| formula | case | functional | remark | ⁷³Ge Fermi contact hyperfine interaction [MHz] | ⁷³Ge anisotropic hf coupling A<sub>aniso</sub> (A∥ = A<sub>iso</sub> + 2A_aniso) [MHz] |
|---|---|---|---|---|---|
| α-germanium | Cd<sub>Ge</sub> defect, at the measured lattice, charge 0, spin 1, about C3v symmetry, nucleus: Ge with 4 Ge at 2.44 to 2.46 Å, 2.44 Å from the atom with the most spin, mean of 6 alike | DD-PBE0 on HSE06 geometries | probably depends on the cell's size; sensitive to the k-mesh; the isotropic part lacks core polarization | -0.10 | -0.83 |